Calculated properties

Crystal & Case & Functional & Remark & Result \\
\hline
amorphous phase of In-Ga-Zn-O with 2:1:3 cation stoichiometry & O atom (bonded to 1 Ga and 3 Zn; 2.15 Å from the defect) at an O vacancy (charge +2; the missing O was bonded to 2 Ga and 1 Zn; nearest metals Ga at 1.4 Å, Zn at 2.2 Å, Ga at 2.5 Å, Zn at 2.7 Å and Zn at 2.8 Å) & LAK on r²SCAN geometries & such values missed their lab check; a learned potential made the glass; includes a lasting rearrangement of the glass & NQCC C_Q for ¹⁷O 2.81 MHz \\
O vacancy with added H near the amorphous Al$_{2}$O$_{3}$/amorphous InGaZnO$_{4}$ interface & distance from interface 2 into the amorphous Al$_{2}$O$_{3}$: 0.4 Å & HSE & one site in one model; the defect moves or rebonds away from this site; an unsure charge correction; a lower structure may be missing; the passivant doesn't stay bonded at the defect; its depth differs with its charge; not checked against measurements & binding energy versus interstitial H 5.2 Å into amorphous Al$_{2}$O$_{3}$, positive if bound, p-type limit with E$_{F}$ at the a-InGaZnO$_{4}$ VBM 0.20 eV; H dissociation energy to interstitial H 5.2 Å into a-Al$_{2}$O$_{3}$, E$_{F}$ at mid-gap of a-InGaZnO$_{4}$ 0.20 eV; binding energy relative to interstitial H 5.2 Å into amorphous Al$_{2}$O$_{3}$, bound positive, Fermi level at the amorphous InGaZnO$_{4}$ conduction band edge 0.20 eV \\
otherwise H-covered Si(001)-2×1 with rebonded SB steps & reaction SiH2Br2(g) → SiH2Br* + Br* (dissociative adsorption) at two neighbouring rebonded atoms at a step's foot (bare Si and bare Si), 4.73 nm² cell & r²SCAN+rVV10 & not checked against measurements & binding energy before reaction (negative if bound) -0.39 eV; product energy referenced to the separated reactants -2.69 eV \\
clean Mo(110) & band of the C-H stretch of CH3 bonded to two Mo and Pt (the highest in wavenumber of 3 such; one mode per cell) at the reacting site after the step Pt(MeCp)Me3 → Pt(MeCp)Me2* + Me*, cell covering 1.1 square nanometres & rev-vdW-DF2 & such values missed their lab check in r2SCAN+rVV10; other bonds also changed, which the equation doesn't show; the product may have lower forms & ν̃_harm 2959 cm^-1 \\